Crystal & Space group & Case & Theory & Remark & Result \\
\hline
In2Ge2O7 & Fd-3m & N on O's site, site 8a at 0.12 0.12 0.12 & r2SCAN with HSE06 band edges & further charges may be stable & (1-/0) thermodynamic transition level above the valence band edge 0.86 eV; (1-/0) thermodynamic transition level below the conduction band edge 2.22 eV \\
BiLuO₃(11-1) surface & C2/c, #15 & O termination above BiO and, on the other side, O termination above BiO₂ & r2SCAN meta-GGA & - & average surface formation energy 1.04 J/m^2; height of occupied surface states above the valence-band maximum (VBM) 0.64 eV; mean surface stress (fxx + fyy)/2 (tension positive) -0.4 N/m \\
SrTeO₃·H₂O(010) surface & P2₁/c, #14 & O termination above Te & r2SCAN+rVV10 & - & E_surf 0.7 J/m^2 \\
MgSrB₂O₅ & P2₁/c, #14 & La on the Sr site & r2SCAN with HSE06 band edges & - & (1-/1+) thermodynamic transition level above the valence band edge 5.38 eV; (1-/1+) thermodynamic transition level below the conduction band edge 1.25 eV \\